DFT results

r2SCAN meta-GGA predicts that the N$_\text{O}$–Ti$_\text{Hf}$ center in m-HfO$_2$ (charge -1, on the O site with 4 Hf at 2.14 to 2.25 Å, atom: Hf with 6 O at 2.04 to 2.25 Å and 1 N at 2.16 Å, 2.2 Å from the defect) has a net Bader charge on Hf in the ground state of 2.60 e and a Hf Bader charge variation ΔQ with respect to the perfect lattice of -0.05 e.